First-principles data

parallel bilayer of CdI2-type PbCl2 on InSe in AbbA BcA stacking, stacking order: bottom → top, anions: uppercase, in-plane lattices: strained to match by DFT (LDA) (remark: not checked against measurements) -> calculated energy gap 1.4 eV
bare wz-ZnO(10-10), reaction Zn(OCH3)2* + 2 H* (on O) → Zn vacancy holding 2 H + Zn(OCH3)2(g) at a top Zn atom (originally bonded to 3 O), lateral cell area of 1.34 nm² by RPBE//r2SCAN+rVV10 (remark: not checked against measurements) -> desorption energy (E_des) of the etch product 1.78 eV
the aqueous cleavage of the Si-N bond of Si(OH)3-N(SiH3)2 (a cluster model of silicon nitride) by HF2⁻, 3 further explicit waters, etchant at 1 mol/L, an alternative to the lowest path found, associative path by LC-ωPBE-D3(BJ)/SMD//B3LYP-D4 (remark: this method missed its lab check; ωB97M-V's Si-N barriers are far below those from measured etch rates) -> activation free energy at 25 °C (largest rise from the reactants or any earlier minimum) 78.0 kJ/mol
clean (0001) facet of Ru, reaction HfCl4 → HfCl3* + Cl* at a full inhibitor layer of benzaldehyde (bound by benzaldehyde → C7H5O* + ½ H2; 2.5 per nm²), in-plane cell area 1.57 nm², pressure of the gas 10 Pa by transition-state theory on rev-vdW-DF2//r2SCAN+rVV10 (remark: not checked against measurements; the inhibitors move aside, over an unknown barrier; with estimated vibrations) -> log10 k_fwd (k_fwd in s⁻¹, adsorbed reactant) at 250 °C 1.0
amorphous indium gallium zinc oxide with an atomic ratio of In:Ga:Zn = 3:1:2, In atom (bonded to 6 O; to 5 O without the defect; 3.97 Å from the defect) at an O vacancy (charge +2; the missing O was bonded to 1 In, 2 Ga and 1 Zn; nearest metals Zn at 2.0 Å, In at 2.1 Å, Ga at 2.2 Å, Ga at 2.3 Å and In at 3.7 Å) by LAK on r2SCAN geometries (remark: such values missed their lab check, which had only other elements; a learned potential made the glass; includes a lasting rearrangement of the glass) -> ¹¹⁵In quadrupole coupling C_Q (eQV_zz/h) -411 MHz
low-density amorphous structure of InGaZnO4 at 4.75 grams per cubic centimetre, O atom (bonded to 2 In and 2 Zn; 3.16 Å from the defect) at interstitial H (charge -1; as a hydroxyl; nearest metals In at 2.5 Å, Zn at 2.6 Å, In at 2.8 Å, Zn at 2.8 Å and Zn at 2.8 Å) by LAK on r2SCAN geometries (remark: such values missed their lab check; a learned potential made the glass; metals trap two of the electrons, and in HSE06 such forms are almost never as stable as charge +1; includes a lasting rearrangement of the glass; the sign means little, as η is near 1) -> ¹⁷O quadrupolar coupling constant C_Q -1.52 MHz
tetragonal TiBaO3 [P4mm, #99], Mo-for-Ba substitution by DFT-HSE06 (remark: the perfect host is probably unstable at 0 K; this charge state isn't settled) -> shortest Mo–O bond length, q = +4 1.64 Å, Δr(Mo) from the lattice site, q = +4 1.17 Å, shortest Mo–O bond length, q = +3 1.64 Å, Δr(Mo) from the lattice site, q = +3 1.10 Å, shortest Mo–O bond length, q = +2 1.96 Å, Δr(Mo) from the lattice site, q = +2 0.98 Å
single gas-phase pair of neutral Ga and Lu atoms, lowest electronic state found, head-on collision, vs. center-of-mass energy by scalar-relativistic CCSD(T) (remark: not checked against measurements) -> distance of closest approach at 1 eV 2.069 Å, distance of closest approach at 30 eV 1.395 Å, distance of closest approach at 100 eV 1.112 Å
amorphous SiO2 bearing 4.1 OH groups per square nanometer, C atom (in a molecule with no bond to the surface; bonded to 2 H, C and S) of intact adsorbed EtSH, surface concentration Γ = 0.69 nm⁻² by r2SCAN on r2SCAN+rVV10 geometries (remark: one small patch, and a learned potential made the glass; the surface is metastable, as it has a lower form) -> C Bader charge (ground state) -0.06 e, q_Bader(C) with the core hole (hole charge included) -1.06 e, increase in the adsorbate's Bader electron population with the core hole (an overestimate of the charge transfer) 0.07
the gas-phase dissociative ionization e⁻ + B(SiH3) → B + SiH3⁺ + 2 e⁻ by ωB97M-V//ωB97X-D3(BJ) (remark: not checked against measurements; a structure keeps a stray imaginary mode) -> 0 K thermochemical limit for the reaction 10.55 eV
gas-phase reaction SiH3Me + HF → SiH2MeF + H2 by ωB97M(2)//PBE0-D3(BJ) -> reaction enthalpy at 298 K -122.1 kJ/mol
single gas-phase pair of neutral N and Ba atoms, energetically most favorable electronic state identified by scalar-relativistic r2SCAN -> energy difference ΔE between the second-lowest and lowest electronic configurations found at a separation of 0.4 Å 0.25 eV, energy difference ΔE between the second-lowest and lowest electronic configurations found at a separation of 0.45 Å 0.38 eV, energy difference ΔE between the second-lowest and lowest electronic configurations found at a separation of 0.5 Å 0.74 eV
SiF(CH3)3/Mo(110) adsorption system by rev-vdW-DF2 -> minimum bond length from adsorbed-species fluorine to surface molybdenum 2.35 Å, d(C–Si) in the adsorbate 1.86 Å, d(Si–F) in the adsorbate 1.67 Å
C [Fd-3m, #227], Li on a lattice site, neutral charge state, spin magnetic moment 3 μ_B by r2SCAN + T-matrix (remark: not checked against measurements; leaves out scattering by the defect's spin or reorientation; rough, as an atom is too loosely held to be harmonic) -> ν_res for phonon scattering 3.0 THz
SiH4* dissociation to SiH3* + H* over Si-terminated TiSi(210) (lattice constants b < c < a) by harmonic transition-state theory on rev-vdW-DF2 (remark: this method missed its lab check on barriers) -> log10 of the forward rate coefficient in s⁻¹ at 200 °C 11.2, log10 of the forward rate coefficient in s⁻¹ at 300 °C 11.6, log10 of the forward rate coefficient in s⁻¹ at 400 °C 11.9, log10 of the site-normalized backward rate constant in s⁻¹ at unit coverages, 300 °C 10.6, log10 of the reactive uptake coefficient per gas-surface collision at T = 300 °C 0.0
half-Heusler RuHfSb, r2SCAN-relaxed structure by LAK -> ballistic-limit conductance per cross-sectional area, current crossing the (001) plane 0.722 ×10¹⁵ S/m², ballistic-limit conductance per cross-sectional area, current crossing the (110) plane 0.702 ×10¹⁵ S/m², ballistic-limit conductance per cross-sectional area, current crossing the (111) plane 0.695 ×10¹⁵ S/m²